First-principles data

We ran DFT-HSE06 on an Ir-on-Pt substitution (Ir_Pt) (4-fold site) in tetragonal Y2FePt3Ge4 (P-4m2, #115) (1/12 substitution) and found that its ΔE_sub is 0.28 eV.
When a Ni-on-Al substitution (Ni_Al) in rhombohedral BaSrPdAl (R3m, #160) (1/7 substitution) is calculated with DFT-HSE06, the ΔE_sub is 0.77 eV.
We ran DFT-HSE06 on Ga substituting for Al (site 4 of 6) in Co7Al12 (P-1) (1 in 24) (remark: doubtful: it includes the strain energy of another functional's geometry) and found that its ΔE_sub is 0.31 eV.
We ran DFT-HSE06 on an O-on-Ge substitution (O_Ge) (next to 3 Ge and 1 Sn) in trigonal Sn5Ge3Si4 (P3m1, #156) (1/9 substitution) (remark: doubtful: it includes the strain energy of another functional's geometry) and found that its ΔE_sub is 0.27 eV.
When B substituting for Zn (site 2 of 3) in Zn3S2Se (P21) (1 in 12) is calculated with MACE-MPA-0 (machine-learned potential), the ΔE_sub is 2.48 eV.
We ran DFT-HSE06 on As substituting for P in Rh4SiP (R-3m) (1 in 4) and found that its ΔE_sub is 1.02 eV.
We ran DFT-HSE06 on As substituting for P (site 8 of 8) in MnP4 (Cc) (1 in 32) (remark: doubtful: it includes the strain energy of another functional's geometry) and found that its ΔE_sub is 0.72 eV.
We ran rVV10 on a Sb-on-Se substitution (Sb_Se) in rhombohedral HfSn2Se6 (R-3, #148) (1/24 substitution) (remark: doubtful: the cell isn't fully relaxed) and found that its ΔE_sub is 0.09 eV.
When an Al-on-Mg substitution (Al_Mg) in tetragonal Mg2Sc2Ir4B (I4/mmm, #139) (1/8 substitution) is calculated with DFT-PBEsol, the ΔE_sub is -0.80 eV.
We ran PET-OMat-S (machine-learned potential) on K substituting for Ba in BaYMnS4 (P21/m) (1 in 4) and found that its ΔE_sub is 2.11 eV.
When a Be-on-B substitution (Be_B) in cubic In3BN4 (P-43m, #215) (1/8 substitution) is calculated with DFT-PBEsol, the ΔE_sub is 0.27 eV.
We ran DFT-HSE06 on As substituting for S (site 2 of 3) in NbW3S3Se5 (Pm) (1 in 6) (remark: doubtful: it includes the strain energy of another functional's geometry) and found that its ΔE_sub is 2.03 eV.
When a N-on-S substitution (N_S) (site 2 of 3) in monoclinic Sc5GeS5 (C2/m, #12) (1/20 substitution) is calculated with BEEF-vdW (remark: doubtful: it includes the strain energy of another functional's geometry), the ΔE_sub is 1.47 eV.
When a Ga-on-Si substitution (Ga_Si) (site 4 of 4) in triclinic PtSi4P4 (P1, #1) (1/16 substitution) is calculated with r2SCAN+SOC (remark: doubtful: it includes the strain energy of another functional's geometry), the ΔE_sub is -0.35 eV.
When a Pd-on-Rh substitution (Pd_Rh) (next to 8 In and 6 Rh) in tetragonal Rh5AuIn4 (P4/mmm, #123) (1/20 substitution) is calculated with DFT-r2SCAN, the ΔE_sub is -0.04 eV.
We ran MACE-MPA-0+D3(BJ) (machine-learned potential) on K substituting for Li (site 2 of 2) in hexagonal LiO (P63/mmc) (1 in 16) and found that its ΔE_sub is 3.63 eV.